We ran r2SCAN+rVV10 on CsEuBr3 (space group Pnma) and found that its electron effective mass m* is 0.37 m_0. When triclinic C16H16N4O3 (space group P-1, triclinic) is calculated with r2SCAN+rVV10, the electron effective mass m* is 44.00 m_0. We ran r2SCAN on trigonal MoKTeO6 (space group P-31c, trigonal) and found that its electron effective mass m* is 1.70 m_0. We ran r2SCAN on monoclinic TlPHS3 (space group C2/m, monoclinic) and found that its electron effective mass m* is 0.47 m_0. We ran r2SCAN+rVV10 on rhombohedral GaK2SbBr6 (space group R3, rhombohedral) and found that its electron effective mass m* is 0.54 m_0. We ran r2SCAN on triclinic V4MgS8 (space group P-1, triclinic) and found that its electron effective mass m* is 5.00 m_0. We ran r2SCAN+rVV10 on trigonal CdPb2Cs3Cl9 (space group P-3m1, trigonal) and found that its electron effective mass m* is 0.37 m_0. We ran r2SCAN+rVV10 on tetragonal NbCs2Br5Cl (space group I4mm, tetragonal) and found that its electron effective mass m* is 2.10 m_0. When Sc2(SO3)3 (space group P63/m) is calculated with r2SCAN, the electron effective mass m* is 1.80 m_0. When triclinic C16H15NO4S (space group P-1, triclinic) is calculated with r2SCAN+rVV10, the electron effective mass m* is 5.30 m_0. When tetragonal GdCeO2Br2 (space group P4mm, tetragonal) is calculated with r2SCAN+rVV10, the electron effective mass m* is 2.40 m_0. When Na2Mo3Te3O16 (space group C2) is calculated with r2SCAN, the electron effective mass m* is 20.00 m_0.